Simulation summary

crystal, symmetry, method, energy to give off solid Ni by the RPA [eV per Ni atom]
Ni3Pd5, P4/mmm, the RPA on a reaction (on r2SCAN's orbitals), -0.04